BaSrCaRuO6 (space group #216) was studied in OFR2 (remark: not the ground state; doubtful: the cell and its end members may not have kept one structure), where its ΔE_mix vs. Fm-3m Ba2CaRuO6 and Fm-3m Sr2CaRuO6 equals 2.172 meV/atom.